DFT results

crystal; space group; method; volume [Å³/atom]
ZnBeTe2; P-4m2, no. 115; HSE06; 25.6